{"compound": "amorphous SiO2 with 4.1 OH per nm²", "system": "band of the bend of OH bonded to Si (the higher in wavenumber of 2 such; one mode per cell) at the reacting site after the step O-H* + SiMe3Cl → O-SiMe3* + HCl, 1.5 nm² cell", "method": "r2SCAN+rVV10", "remark": "not checked against measurements; one small patch, and a learned potential made the glass; the product may have lower forms", "absolute IR intensity A per cell (E-field perpendicular to the surface) [km/mol]": 48}